Simulation summary

According to r2SCAN meta-GGA, orthorhombic FeSiAsP [Pnma] has a compression modulus of 142 GPa.